Formula & Symmetry & System & Method & Remark & Result \\
\hline
PdInBi & P63mc & - & WC & - & density of states within about 0.2 eV of the Fermi energy 0.509 states/eV per atom \\
Be$_4$Zn$_4$S$_7$Se & P3m1, trigonal & - & PET-OMat-S (machine-learned potential) & - & Voigt–Reuss–Hill shear modulus 42.50 GPa; isotropic Young's modulus in the Voigt–Reuss–Hill (VRH) scheme 107.3 GPa; second-order elastic constant C$_{11}$ 129.6 GPa; second-order elastic constant C$_{12}$ 48.42 GPa; second-order elastic constant C$_{13}$ 38.06 GPa; second-order elastic constant C$_{33}$ 169.5 GPa \\
Mg$_2$Ta$_2$O$_7$ & Fd-3m, cubic & - & DFT-PBEsol & - & Voigt–Reuss–Hill shear modulus 90.83 GPa; isotropic Young's modulus in the Voigt–Reuss–Hill (VRH) scheme 225.2 GPa; second-order elastic constant C$_{11}$ 275.1 GPa; second-order elastic constant C$_{12}$ 78.86 GPa; second-order elastic constant C$_{44}$ 86.29 GPa \\
PdIn$_2$ & R-3m, rhombohedral & - & DFT-PBEsol & without LO-TO splitting & highest optical phonon frequency at Γ 162 1/cm \\
Ni$_5$SiAs & P4/mmm, tetragonal & [001] axis strained uniaxially by -1% & HSE03 & - & density of states within about 0.2 eV of the Fermi energy 0.448 states/eV per atom; strain energy 0.401 meV atom⁻¹; longitudinal stress in uniaxial tension (+) or compression (−) -0.999 GPa \\
Ga$_3$AlP$_3$Sb & Amm2, orthorhombic & - & r2SCAN0 & doubtful: differences from other cells or methods may come from unequal k-meshes, smearings or other settings & theoretical minimum vertical band gap 1.955 eV \\
Hf$_2$CS & R-3m, rhombohedral & - & DFT (LDA) & - & atomic volume 14.4 A^3/atom \\
PdF$_4$ & Fdd2, orthorhombic & - & r2SCAN+D3(BJ)-ATM & - & static dielectric constant 5.0 \\
Ti$_2$RhCuAl$_2$ & P-6m2, hexagonal & - & DFT-PBEsol & - & basal-plane ρλ 23.24 10⁻¹⁶ Ω m²; ρλ figure of merit for c-axis transport 5.185 10⁻¹⁶ Ω m²; ν$_H$ 0.356; polycrystalline longitudinal sound velocity 5.881 km s⁻¹; polycrystalline transverse sound velocity 2.782 km s⁻¹; θ$_D$ from elastic constants 383.5 K \\
Ca$_2$PdAu & Fm-3m, cubic & - & SOGGA & - & density of states within about 0.2 eV of the Fermi energy 0.464 states/eV per atom; mean carrier speed at the Fermi energy 6.939 10⁵ m/s \\
Ba$_2$CrO$_4$ & I4/mmm, tetragonal & using the Ba$_2$MoO$_4$ cell parameters & PBEsol+DMFT & - & largest long-lived d-shell local moment in the paramagnetic state 1.970 μB; largest instantaneous d-shell magnetic moment 2.355 μB; effective mass enhancement 3.793 \\
LaMnRuP$_2$ & I-4m2, tetragonal & - & HISS & - & atomic volume 16.4 A^3/atom \\
WMo$_5$N$_3$ & P3m1, trigonal & - & DFT-PBEsol & - & density of states within about 0.2 eV of the Fermi energy 0.550 states/eV per atom; Voigt–Reuss–Hill shear modulus 114.8 GPa; isotropic Young's modulus in the Voigt–Reuss–Hill (VRH) scheme 309.5 GPa; second-order elastic constant C$_{11}$ 478.9 GPa; second-order elastic constant C$_{12}$ 284.1 GPa; second-order elastic constant C$_{13}$ 243.7 GPa \\
Ga$_2$AlAs$_3$ & P3m1, trigonal & pressure: 4 GPa & DFT-r2SCAN & - & lowest q = 0 optical phonon frequency ν$_{opt}$ (minus sign if imaginary) 57.77 1/cm; average lattice thermal conductivity at 300 K 42.69 W/mK; in-plane (⊥ c) lattice thermal conductivity at 300 K 46.02 W/mK; isotopically pure lattice thermal conductivity κ$_{pure}$ at 300 K, averaged over x, y and z 43.40 W/mK \\
ZrPdAl & Imma & - & PBEsol+DMFT & - & largest long-lived d-shell local moment in the paramagnetic state 0.024 μB; largest instantaneous d-shell magnetic moment 0.783 μB; effective mass enhancement 1.006 \\
MnSnS$_4$ & P2/m, monoclinic & - & DFT-r2SCAN & doubtful: it includes the strain energy of another functional's geometry & E$_{form}$ -0.62 eV atom⁻¹ \\